Hf2Ni2Au in P4/mbm, -3% biaxial strain in the (100) plane, other dimensions held
functional: r²SCAN
remark: doubtful
E(ε) − E(0): 38.06 meV/atom

monoclinic C8H6S2 in P21/c, no. 14, uniaxially strained by +1.5% along [001]
functional: r2SCAN+D3(BJ)
E(ε) − E(0): 0.043 meV/atom
uniaxial stress (tension positive): 0.069 GPa

tetragonal Sr-Au-Al-Ga compound Sr2Au10AlGa in P-4m2, no. 115, uniaxially strained by -1% along [001]
functional: r²SCAN
remark: doubtful
E(ε) − E(0): 0.917 meV/atom

rhombohedral ordered SnS0.2Te0.8 in R-3m, no. 166, ε_biax = +1% in the (10-10) plane
functional: GGA-PBEsol
E(ε) − E(0): 1.337 meV/atom
direction-averaged in-plane stress σip (positive for tension): 0.729 GPa

Hf6CN5 in C2/m, -1.6% uniaxial strain along [010]
functional: MACE-MPA-0 (machine-learned potential)
E(ε) − E(0): 3.638 meV/atom
uniaxial stress (tension positive): -6.261 GPa

trigonal lithium thallium titanium fluoride LiTlTiF6 in P312, no. 149, ε_biax = +3% in the (0001) plane
functional: SevenNet-0 (machine-learned potential)
E(ε) − E(0): 4.125 meV/atom
direction-averaged in-plane stress σip (positive for tension): 1.261 GPa

rhombohedral sodium cadmium iodide NaCdI3 in R-3, no. 148, ε_biax = -1% in the (0001) plane
functional: PET-OMat-S (machine-learned potential)
E(ε) − E(0): 0.852 meV/atom
direction-averaged in-plane stress σip (positive for tension): -0.327 GPa

tetragonal strontium lead molybdenum oxide SrPbMo2O8 in I-4, no. 82, uniaxially strained by -0.8% along [001]
functional: r²SCAN
E(ε) − E(0): 0.306 meV/atom
uniaxial stress (tension positive): -0.617 GPa

Ge2TeSe in P4/mmm, +0.5% uniaxial strain along [110]
functional: rev-vdW-DF2
E(ε) − E(0): 0.273 meV/atom
uniaxial stress (tension positive): 0.792 GPa

Sc2In2Al3N7 in Cm, -1.6% uniaxial strain along [010]
functional: r²SCAN
E(ε) − E(0): 2.273 meV/atom
uniaxial stress (tension positive): -4.202 GPa

rhombohedral BiNiO3 (bismuth nickelate) in R3c, no. 161, uniaxially strained by +1% along [0001]
functional: GAM
E(ε) − E(0): 0.281 meV/atom
uniaxial stress (tension positive): 1.010 GPa

SrSc2S3O in Cmc21, +2.25% biaxial strain in the (001) plane
functional: r²SCAN
E(ε) − E(0): 7.009 meV/atom
direction-averaged in-plane stress σip (positive for tension): 2.526 GPa